{"compound": "wurtzite CdS", "space_group": "P63mc", "method": "DFT (PBE)", "min. optical phonon freq. at Γ (imag. as negative) [cm-1]": 43.20}
{"compound": "Ba2RbPCl2", "space_group": "P-6m2, hexagonal", "system": "in the CsBa2PCl2 lattice", "method": "DFT (PBE)", "min. optical phonon freq. at Γ (imag. as negative) [cm-1]": 25.51}